Calculated properties

DFT (LDA) gives tetragonal Ca7Sb3O2 (I4/mmm) a DOS near E_F (about ±0.4 eV) of 0.422 states/eV per atom. LAK predicts that G-phase MnAl12 (at a pressure of 5 GPa) has a DOS near E_F (about ±0.4 eV) of 0.235 states/eV per atom. PBEsol+SOC gives trigonal VSn3Se8 (P-3m1) a DOS near E_F (about ±0.4 eV) of 0.547 states/eV per atom, a largest local magnetic moment (spin contribution) of 1.226 Bohr magnetons and a maximum absolute m_orb over all atomic sites of 0.020 Bohr magnetons. vdW-DF-cx predicts that VAu (P4/mmm) has a DOS near E_F (about ±0.4 eV) of 1.220 states/eV per atom and a largest local magnetic moment (spin contribution) of 1.262 Bohr magnetons. DFT-r2SCAN predicts that orthorhombic ZrMnPt2 (Pmmm) (remark: not the ground state) has a DOS near E_F (about ±0.4 eV) of 0.790 states/eV per atom and a largest local magnetic moment (spin contribution) of 3.646 Bohr magnetons. DFT-HSE06 predicts that Li2Sn3PbTe6 (C2/m) has a DOS near E_F (about ±0.4 eV) of 0.320 states/eV per atom. DFT-r2SCAN predicts that Nb2MoReSe8 (P3m1) (-3% biaxial strain in the (0001) plane) has a DOS near E_F (about ±0.4 eV) of 0.551 states/eV per atom. mBEEF gives trigonal SrOsFeO6 (P-31m) (remark: not the ground state) a DOS near E_F (about ±0.4 eV) of 0.403 states/eV per atom, a spin polarization near E_F of -25.17 % and a largest local magnetic moment (spin contribution) of 2.253 Bohr magnetons. SG4 gives Sb3Te4 (P63/m) (on the lattice of Sb3Se4) a DOS near E_F (about ±0.4 eV) of 0.489 states/eV per atom. DFT-PBEsol predicts that orthorhombic Cu2ZnGeSTe3 (Amm2) (at a pressure of 3 GPa) has a DOS near E_F (about ±0.4 eV) of 0.308 states/eV per atom. HSE06+D3(BJ) gives triclinic C12H16Cl2AuN4O2 (P-1) (+1.6% biaxial strain in (001), no Poisson relaxation) (remark: doubtful: the average over energy may be far from the value at the Fermi level itself, and can even change the other way) a DOS near E_F (about ±0.4 eV) of 0.067 states/eV per atom. DFT-PBEsol predicts that TaNiPt (C2/m) has a DOS near E_F (about ±0.4 eV) of 0.500 states/eV per atom.